First-principles data

| Formula | System | Method | Remark | Result |
|---|---|---|---|---|
| Si(111), with one F on each top Si atom | etch step (*Si)3SiF + MeOH(g) → (*Si)3Si(OCH3) + HF(g) (MeOH replacing F), 1.15 nm² cell | RPBE//r2SCAN+rVV10 | not checked against measurements | adsorption energy of the pre-reaction complex (negative if exothermic) 0.35 eV; relative energy of the separated products (separated reactants = 0) 0.36 eV; ΔE_rxn from isolated reactants to adsorbed products (before desorption) 0.62 eV; desorption energy of the gas-phase product -0.27 eV |
| a-SiO2 surface, OH coverage 4.1 nm⁻² | etch step (*O)SiF3 + HCl(g) → *OH + SiClF3(g) (HCl breaking the last Si-O back bond; once the site has reacted with 1 HF), one Si at the site coordinated before the step to F at 1.56, 1.57 and 1.57 Å and O at 1.59 Å, 1.45 nm² simulation cell | HSE06-D3(BJ)//r2SCAN+rVV10 | not checked against measurements; one patch of a glass that a learned potential made; one site of one small amorphous model; the surface is metastable, as it has a lower form | adsorption energy of the unreacted molecule (negative = exothermic) -0.34 eV; ΔE_r from isolated reactants to desorbed products 0.42 eV; most favorable ΔE_r among the sites examined, with reactants and products both at infinite separation 0.37 eV; energy of reaction from the isolated reactants to the adsorbed products, without desorption 0.03 eV; product desorption energy 0.39 eV |